CuTa₃(111) (#221), slab thickness = 4.6 Å
functional: PW91
density of states within about 0.2 eV of the Fermi level: 1.327 states/eV per atom

La₂NiS₄ (#139)
functional: PBE
remark: without LO-TO splitting
top optical phonon: 274 cm⁻¹

AgBr₆InRb₂ (#225)
functional: PBEsol
remark: doubtful: the cell is unstable against strain in DFT
elastic constant C11: 22.26 GPa
elastic constant C12: 32.11 GPa
elastic constant C44: 8.18 GPa

Hf2Pd (I4/mmm), (110) surface, 9.2 Å film
functional: PBE
density of states within about 0.2 eV of the Fermi level: 0.811 states/eV per atom